First-principles data

formula & space group & functional & result \\
\hline
BeHgTe2 & I-42d & r2SCAN with spin–orbit coupling & valence-band Δ$_{SO}$ 0.84 eV; valence-band spin splitting Δ$_v$ 7 meV; valence-band spin-splitting constant 0.33 eV Å; energy separation of the spin-split conduction bands 0.00 meV; spin-splitting strength α in the conduction band 0.11 eV Å \\
ZnGaAlS$_4$ & #82 & r2SCAN with spin–orbit coupling & valence-band Δ$_{SO}$ 0.073 eV; valence-band spin splitting Δ$_v$ 0.00 meV; valence-band spin-splitting constant 0.10 eV Å; energy separation of the spin-split conduction bands 0.00 meV \\
Zn$_4$B$_6$O$_{12}$Se & #217 & r2SCAN with spin–orbit coupling & valence-band Δ$_{SO}$ 0.12 eV; valence-band spin splitting Δ$_v$ 0.00 meV; energy separation of the spin-split conduction bands 0.00 meV \\
SrCa$_2$S$_3$ & #164 & r2SCAN with spin–orbit coupling & valence-band Δ$_{SO}$ 0.095 eV; valence-band spin splitting Δ$_v$ 0.00 meV; valence-band spin-splitting constant 0.00 eV Å; energy separation of the spin-split conduction bands 0.00 meV; spin-splitting strength α in the conduction band 0.00 eV Å \\
La$_6$MgSn$_2$S$_{14}$ & #143 & r2SCAN with spin–orbit coupling & valence-band Δ$_{SO}$ 0.14 eV; valence-band spin splitting Δ$_v$ 0.00 meV; energy separation of the spin-split conduction bands 6 meV \\
Sr$_5$CaSe$_6$ & #12 & r2SCAN with spin–orbit coupling & valence-band Δ$_{SO}$ 0.40 eV; valence-band spin splitting Δ$_v$ 0.00 meV; valence-band spin-splitting constant 0.00 eV Å; energy separation of the spin-split conduction bands 0.00 meV; spin-splitting strength α in the conduction band 0.00 eV Å \\
ordered BeGe$_{0.5}$Si$_{0.5}$P$_2$ & #82 & r2SCAN with spin–orbit coupling & valence-band Δ$_{SO}$ 0.069 eV; valence-band spin splitting Δ$_v$ 0.00 meV; energy separation of the spin-split conduction bands 0.00 meV \\
ZnSc$_2$O$_4$ spinel & - & r2SCAN with spin–orbit coupling & valence-band Δ$_{SO}$ 0.017 eV; valence-band spin splitting Δ$_v$ 0.00 meV; valence-band spin-splitting constant 0.00 eV Å; energy separation of the spin-split conduction bands 0.00 meV; spin-splitting strength α in the conduction band 0.00 eV Å \\
Ca3TeSe2 & Immm & r2SCAN with spin–orbit coupling & valence-band Δ$_{SO}$ 0.60 eV; valence-band spin splitting Δ$_v$ 0.00 meV; valence-band spin-splitting constant 0.00 eV Å; energy separation of the spin-split conduction bands 0.00 meV; spin-splitting strength α in the conduction band 0.00 eV Å \\
9R-ZnS & R3m & r2SCAN with spin–orbit coupling & valence-band Δ$_{SO}$ 0.055 eV; valence-band spin splitting Δ$_v$ 0.00 meV; energy separation of the spin-split conduction bands 0.00 meV \\
Ca6Pb2NH & Fm-3m & r2SCAN with spin–orbit coupling & valence-band Δ$_{SO}$ 1.01 eV; valence-band spin splitting Δ$_v$ 0.00 meV; valence-band spin-splitting constant 0.00 eV Å; energy separation of the spin-split conduction bands 0.00 meV; spin-splitting strength α in the conduction band 0.00 eV Å \\
potassium hexabromoselenate & #225 & r2SCAN with spin–orbit coupling & valence-band Δ$_{SO}$ 0.27 eV; valence-band spin splitting Δ$_v$ 0.00 meV; valence-band spin-splitting constant 0.00 eV Å; energy separation of the spin-split conduction bands 0.00 meV; spin-splitting strength α in the conduction band 0.00 eV Å \\
ordered BeSn$_{0.5}$Ge$_{0.5}$P$_2$ & #82 & r2SCAN with spin–orbit coupling & valence-band Δ$_{SO}$ 0.095 eV; valence-band spin splitting Δ$_v$ 0.00 meV; energy separation of the spin-split conduction bands 0.00 meV \\
La$_2$Hf$_2$O$_5$S$_2$ & #139 & r2SCAN with spin–orbit coupling & valence-band Δ$_{SO}$ 0.17 eV; valence-band spin splitting Δ$_v$ 0.00 meV; valence-band spin-splitting constant 0.00 eV Å; energy separation of the spin-split conduction bands 0.00 meV; spin-splitting strength α in the conduction band 0.00 eV Å \\
scandium(III) sulfide & #70 & r2SCAN with spin–orbit coupling & valence-band Δ$_{SO}$ 0.098 eV; valence-band spin splitting Δ$_v$ 0.00 meV; valence-band spin-splitting constant 0.00 eV Å; energy separation of the spin-split conduction bands 0.00 meV; spin-splitting strength α in the conduction band 0.00 eV Å \\
CsBaRhH$_6$ & #216 & r2SCAN with spin–orbit coupling & valence-band Δ$_{SO}$ 0.17 eV; valence-band spin splitting Δ$_v$ 0.00 meV; energy separation of the spin-split conduction bands 0.00 meV \\
chalcopyrite copper gallium diselenide & - & r2SCAN with spin–orbit coupling & valence-band Δ$_{SO}$ 0.14 eV; valence-band spin splitting Δ$_v$ 3 meV; valence-band spin-splitting constant 0.15 eV Å; energy separation of the spin-split conduction bands 0.00 meV; spin-splitting strength α in the conduction band 0.10 eV Å \\
Ba$_2$MgAs$_2$ & #36 & r2SCAN with spin–orbit coupling & valence-band Δ$_{SO}$ 0.18 eV; valence-band spin splitting Δ$_v$ 0.00 meV; valence-band spin-splitting constant 0.23 eV Å; energy separation of the spin-split conduction bands 0.00 meV; spin-splitting strength α in the conduction band 0.06 eV Å \\
cubic K$_2$LiAlF$_6$ & #225 & r2SCAN with spin–orbit coupling & valence-band Δ$_{SO}$ 0.033 eV; valence-band spin splitting Δ$_v$ 0.00 meV; valence-band spin-splitting constant 0.00 eV Å; energy separation of the spin-split conduction bands 0.00 meV; spin-splitting strength α in the conduction band 0.00 eV Å \\
Fr$_2$TlRhF$_6$ & #225 & r2SCAN with spin–orbit coupling & valence-band Δ$_{SO}$ 0.24 eV; valence-band spin splitting Δ$_v$ 0.00 meV; valence-band spin-splitting constant 0.00 eV Å; energy separation of the spin-split conduction bands 0.00 meV; spin-splitting strength α in the conduction band 0.00 eV Å \\
Sr$_3$LaAs$_3$ & #198 & r2SCAN with spin–orbit coupling & valence-band Δ$_{SO}$ 0.24 eV; valence-band spin splitting Δ$_v$ 0.00 meV; energy separation of the spin-split conduction bands 0.00 meV \\
Ca$_6$ZrSe$_8$ & #225 & r2SCAN with spin–orbit coupling & valence-band Δ$_{SO}$ 0.41 eV; valence-band spin splitting Δ$_v$ 0.00 meV; valence-band spin-splitting constant 0.00 eV Å; conduction-band spin-orbit splitting Δ$_{SO}$ 0.050 eV; energy separation of the spin-split conduction bands 0.00 meV \\
ordered CdTe$_{0.25}$Se$_{0.25}$S$_{0.5}$ & #121 & r2SCAN with spin–orbit coupling & valence-band Δ$_{SO}$ 0.38 eV; valence-band spin splitting Δ$_v$ 0.00 meV; energy separation of the spin-split conduction bands 0.00 meV \\
CuInTeS & #24 & r2SCAN with spin–orbit coupling & valence-band Δ$_{SO}$ 0.25 eV; valence-band spin splitting Δ$_v$ 0.00 meV; valence-band spin-splitting constant 0.28 eV Å; energy separation of the spin-split conduction bands 0.00 meV; spin-splitting strength α in the conduction band 0.36 eV Å \\